DFT results

We ran LAK on r²SCAN geometries on an O atom (bonded to 2 In and 2 Zn; 3.07 Å from the defect) at interstitial H (charge +1; as a hydroxyl; nearest metals In at 2.5 Å, In at 2.6 Å, Zn at 2.6 Å, In at 2.7 Å and Zn at 2.7 Å) in amorphous 5:1:3 indium-gallium-zinc oxide (remark: such values missed their lab check; a learned potential made the glass) and found that its ¹⁷O quadrupole coupling constant (C_Q) is -2.19 MHz.
When an ordered monolayer of the carboxylic acid C12H22O2 (R-COOH → RCOO* + ½ H2, R = undec-10-enyl) on clean Cu(100) is calculated with rev-vdW-DF2 (remark: not checked against measurements; a small difference, which magnifies errors), the incremental reaction energy per added molecule (3.94 → 4.51 nm⁻², negative if exothermic) is -1.9 eV and the incremental reaction energy per added molecule (4.51 → 5.26 nm⁻², negative if exothermic) is -1.9 eV.
We ran r²SCAN on HSE06 geometries on the N-vacancy pair (NO–VAl) in theta-Al₂O₃ (C2/m, No. 12) (charge 0, spin 1, on the Al site with 4 O at a mean 1.77 Å and the O site with 3 Al at a mean 1.83 Å, about Cs symmetry, nucleus: Al with 6 O at 1.89 to 1.98 Å, part of the defect, 3.75 Å from the atom with the most spin) (remark: the isotropic part lacks core polarization) and found that its isotropic ²⁷Al HFCC is -0.10 MHz and its ²⁷Al anisotropic hyperfine constant b (A∥ = a + 2b) is 0.36 MHz.
We ran PBEsol on HSE06 geometries on an N dangling bond (backed by two Ga and one Al) with O in place of the N (charge 0; 1.1 Å into the Al0.25Ga0.75N from the interface at the N face (000-1) of Al0.25Ga0.75N; nearest its centre are O at 0.0 Å, Al at 1.8 Å and Ga at 1.9 Å) in a stack of Al₀.₂₅Ga₀.₇₅N with SiO₂ films on its polar faces (remark: atoms' shifts narrowly missed their lab check; one small model of the interface) and found that its defect-induced initial-state O 1s core-level shift for one atom 3.1 Å from the defect center is -0.15 eV, its defect-induced initial-state N 1s binding-energy shift averaged over 4 atoms 3.2 Å from the defect center is 0.11 eV and its defect-induced initial-state O 1s core-level shift for one atom 3.4 Å from the defect center is -0.09 eV.